Computed values

According to BEEF-vdW on rescaled rev-vdW-DF2 geometries, Cl migration (inward) at TaSi2(10-12) (Si termination) (1.0 × 10¹⁴ Cl atoms/cm², from the preferred adsorption site to the preferred site up to 2.15 Å below the surface) (remark: not checked against measurements; a host atom moved far off its site; the saddle leads to a state with a displaced host atom) has an overall barrier (without zero-point energy) of 7.07 eV.